HSE06 gives Au$_2$ZnAsS$_4$ (I$\bar{4}$2m) a computed electronic band gap of 0.00 eV. HISS gives Ca$_2$SF$_2$ (P$\bar{3}$m1) a computed electronic band gap of 5.25 eV. PBEsol predicts that RbZn$_2$AlS$_4$ (I$\bar{4}$2m) has a computed electronic band gap of 1.34 eV. HSE06 gives Zn$_4$SnSiO$_8$ (F$\bar{4}$3m) a computed electronic band gap of 3.24 eV.